Compound  Symmetry  Functional  Result
Mn2LiCs3Br9  No. 164  r2SCAN+U+rVV10  Mn atomic magnetic moment μ(Mn) 4.33 Bohr magnetons
MnLiH3  No. 59  r²SCAN  Mn atomic magnetic moment μ(Mn) 2.50 Bohr magnetons
FeMoNb2  No. 123  r²SCAN  Nb atomic magnetic moment μ(Nb) -0.31 Bohr magnetons; Mo atomic magnetic moment μ(Mo) 0.12 Bohr magnetons; Fe atomic magnetic moment μ(Fe) 2.24 Bohr magnetons
Ir4Ce2LiSi3  No. 115  r²SCAN  Ce atomic magnetic moment μ(Ce) 0.76 Bohr magnetons
Chevrel-phase Mo6KS8  -  r²SCAN  Mo atomic magnetic moment μ(Mo) 0.12 Bohr magnetons
Li6TcO6  P-1  r²SCAN  Tc atomic magnetic moment μ(Tc) 0.53 Bohr magnetons
EuP6N12H4  No. 42  r²SCAN  Eu atomic magnetic moment μ(Eu) 6.80 Bohr magnetons
MnC4H4O4·4H2O  P-1  r2SCAN+U+rVV10  Mn atomic magnetic moment μ(Mn) 4.26 Bohr magnetons